According to DD-RSH-CAM, a native Be interstitial (Beᵢ) in Be₂PN₃ (No. 36) (remark: further charges may be stable) has a transition level above valence band (0/-2) of 6.27 eV, a transition level below conduction band (0/-2) of 1.05 eV, a transition level above valence band (-2/-4) of 6.81 eV and a transition level below conduction band (-2/-4) of 0.51 eV.
At the r2SCAN+rVV10 with HSE06 band edges level, a native Cd interstitial (Cdᵢ) in ordered Mg₀.₂₅Cd₀.₇₅Se (No. 215) (in the growth that favours it most) (remark: further charges may be stable) shows a formation energy with Fermi level at valence band top (charge +2) of -1.60 eV, a formation energy with Fermi level at valence band top (charge +1) of 0.34 eV and a formation energy with Fermi level at valence band top (charge 0) of 2.35 eV.
According to HSE06 + SOC, electrons in IOF₃ (No. 19) has a highest power factor over relaxation time (900 K) of 16 ×10¹⁰ W/(m K² s).
At the DFT-r2SCAN level, Fe2Pd3Pt2 (Cmmm) shows a field gradient Vzz (Pt) of 6.68 ×10²¹ V/m² and a field gradient's asymmetry (Pt) of 0.81.
At the r2SCAN + SOC level, Zr₃Co₈Zn (No. 160) shows a magnetic anisotropy constant of 0.20 MJ/m³, a magnetic anisotropy energy of 0.025 meV per magnetic atom and a magnetic anisotropy field of 0.75 T.
According to DFT-r2SCAN, Ca₃La (No. 166) has a mean Bader basin volume (Ca) of 34.0 Å³ and a mean Bader basin volume (La) of 62.4 Å³.
At the DFT-r2SCAN level, YPdPtSi₂ (No. 129) shows a field gradient Vzz (Pt) of 2.59 ×10²¹ V/m² and a field gradient's asymmetry (Pt) of 0.00.
According to DFT-r2SCAN, the 197Au Mössbauer spectrum of EuAuIn (Pnma) has a quadrupole splitting (Au) of 2.42 mm/s, a field gradient Vzz (Au) of 22.7 ×10²¹ V/m² and a field gradient's asymmetry (Au) of 0.21.